1. fluorine solute at the Σ3[1-10](112) symmetrical tilt grain boundary in body-centered cubic molybdenum, one solute atom per 0.73 nm²: GGA-PBEsol (remark: only its sign in r2SCAN was checked against measurements) Rice-Wang change in the work of separation per solute atom (negative if embrittling) (solute at its most stable site on either fracture surface) -5.06 eV